Computed values

LAK on r2SCAN geometries run on InGaZnO4:Ti (R3m, 11.1% substitution on the Ga site, [Ti] = 1.4×10²¹ cm⁻³), layered Ga/Zn ordering, periodically repeated neutral impurities, r2SCAN lattice of the pure host crystal, spin-orbit coupling not included (remark: not checked against measurements) finished: mean energy of the lowest Ti d level in the conduction band (above the valence band edge) = 3.50 eV, bottom of the lowest Ti d level in the conduction band (above the valence band edge) = 3.47 eV, top of the lowest Ti d level in the conduction band (above the valence band edge) = 3.53 eV, filling of the lowest Ti d level in the conduction band = 0.0 %, share on Ti of the lowest Ti d level in the conduction band = 73 %
DFT (r2SCAN) run on titanium-doped SnO2 (space group P42/mnm) with 4.17% of the tin substituted (1.1×10²¹ dopant atoms/cm³), neutral dopants arranged periodically, fixed undoped r2SCAN cell, without spin-orbit interaction (remark: not checked against measurements) finished: mean energy of the lowest Ti d level in the conduction band (above the valence band edge) = 2.91 eV, bottom of the lowest Ti d level in the conduction band (above the valence band edge) = 2.87 eV, top of the lowest Ti d level in the conduction band (above the valence band edge) = 2.94 eV, filling of the lowest Ti d level in the conduction band = 0.0 %, share on Ti of the lowest Ti d level in the conduction band = 81 %